* ruthenium monosilicide [Pm-3m], chromium impurity atoms dissolved, chemical-potential range limited by precipitation of the pure elements or by vacancies forming spontaneously, without other compounds as competing phases: optB86b-vdW on r2SCAN geometries (remark: the same calculation in r2SCAN missed its lab check) Ru-rich equilibrium activation enthalpy of diffusion via V_Si, with its most stable site as the zero of energy 3.77 eV, equilibrium E_a for Si-vacancy-assisted diffusion from the ground-state site, Si-rich 5.58 eV